Simulation summary

Crystal & Space group & Method & ΔE_f [eV per atom] \\
\hline
LiSc6RuI12 & R-3 & r2SCAN+rVV10 & -1.29 \\